First-principles data

Q: What does HSE06 give for AlMgYSe4 (Imma)?
A: The calculated band gap is 1.40 eV.

Q: What does HSE06 give for FeCo3Li3O8 (C2/m)?
A: The calculated band gap is 2.70 eV.